Computed values

amorphous InGaZnO4 (a-InGaZnO4), Ga atom (bonded to 4 O; 2.33 Å from the defect) at interstitial H (charge -1; as a hydroxyl; nearest metals Ga at 2.3 Å, In at 2.4 Å, Ga at 2.4 Å, Ga at 2.6 Å and In at 3.0 Å) / r²SCAN (remark: such values missed their lab check; a learned potential made the glass; metals trap two of the electrons, and in HSE06 such forms are almost never as stable as charge +1; includes a lasting rearrangement of the glass; the sign means little, as η is near 1) / quadrupole coupling C_Q of ⁷¹Ga: 25.6 MHz / field-gradient asymmetry η: 0.92